Calculated properties

With r2SCAN+rVV10, we obtain for the etch step Cl2(g) → Cl (on a further Br) + Cl (on a further Ge), with the surface's Ge-Br parted, which frees BrCl (the first reaction of Cl2 near the Ge-Ge back bond of (*Ge)3GeBr) on Ge(111) covered by 1 ML Br (one per top Ge atom) (surface area of 1.25 nm² per cell) a ZPE correction to the activation energy from the adsorbed state of -0.02 eV, a ZPVE correction to the saddle-point energy relative to isolated reactants of -0.01 eV, a zero-point correction to the adsorption energy before reaction of 0.01 eV and a reaction ZPE change, ΔZPE_rxn (product minus separated reactants) of 0.02 eV.
Calculations on the reaction O-VO(OiPr)2* + H2O → O-VO(OH)(OiPr)* + iPrOH (co-reactant's ligand exchange; following O-H* + VO(OiPr)3 → O-VO(OiPr)2* + iPrOH; the grafted V is bonded to one O of the surface) on α-cristobalite SiO2(101) terminated by 4.9 non-geminal single silanol groups per nm² (A = 1.63 nm² per surface cell) with r2SCAN+rVV10 (remark: the reference surface relaxed to a lower form) yield a ZPE correction to the activation barrier, relative to the adsorbed state of -0.07 eV, a ΔE_ZPE of the TS with respect to the separated reactants of 0.04 eV, a zero-point energy correction to the adsorption energy before reaction of 0.11 eV and a difference in zero-point energy between the separated products and the separated reactants (products minus reactants) of 0.11 eV.